Computed values

An O atom (bonded to 1 In, 2 Ga and 1 Zn at 1.83 to 2.27 Å) in amorphous InGaZnO4 (cooled at 3 K/ps) (defect-free, quenched sample 1) was studied in HSE06 on r2SCAN geometries (remark: such values missed their lab check; a learned potential made the glass), where its nuclear quadrupole coupling constant C_Q of ¹⁷O equals -2.78 MHz.